Computed values

compound, symmetry, case, theory, remark, result
LaPt3B, P4mm, -, PET-OMat-S (machine-learned potential), -, formation energy -0.89 eV per atom
Mg2Zn3SSe4, "R3m, no. 160", +1.5% equibiaxial strain in (10-10), GGA-PBEsol, -, electron effective mass 0.14 electron masses
Tl2SCl4Br2, "I4/mmm, no. 139", -, HSE, doubtful: two programs disagree under PBEsol, hole mass (harmonic mean over directions) 1.917 m_e
BaLuFe4O7 (barium lutetium iron oxide), "I-4, no. 82", -, optB88-vdW, -, density of states within about 0.4 eV of the Fermi level 0.524 states/eV per atom; spin polarisation near the Fermi level -91.69 %; largest spin moment on one atom 3.655 μB